an antiparallel bilayer of GaS on H-MoTe2 in AbA CbbC stacking, sites lettered from the bottom, anions in capitals, strained to a common lattice
functional: DFT (LDA)
remark: not checked against measurements
energy relative to AbA BaaB stacking: 20.77 meV per unit cell
interlayer separation measured between the facing planes of atoms: 3.266 Å
potential step (top vacuum minus bottom vacuum): 8.7 mV
interlayer shear phonon frequency with the layers treated as rigid: 13.1 cm-1
LB mode frequency (rigid-layer approximation): 23.9 cm-1

antiparallel bilayer of GaSe-type AlS on H-MoTe2 midway between AbA BaaB and AbA CbbC stacking, anion positions in capital letters, lowest plane first, strained to remove the lattice mismatch
functional: r²SCAN+rVV10
remark: not checked against measurements
energy relative to AbA BaaB stacking: 18.16 meV per unit cell
interlayer separation measured between the facing planes of atoms: 3.578 Å
potential step (top vacuum minus bottom vacuum): 72.0 mV